DFT results

phosphosilicate glass (PSG) with P:Si = 1:8 (Si32P4O74 model), reaction P-O + NH3 → P-NH2 + H-O of one molecule with one P-O bond, one typical 1.57 Å bond, attacked P coordination: 4 O, leaving O coordination: 1 P + 1 Si, angle at leaving O: 134°, molecule adjacent, before reaction / r2SCAN+rVV10 (remark: the glass is a bond-switching model) / atoms-in-molecules (AIM) charge on the P undergoing attack 3.76 e / QTAIM charge of the leaving O atom -1.59 e / atoms-in-molecules (AIM) net charge of the molecule's nitrogen -1.19 e / Bader charge on the transferred H atom 0.39 e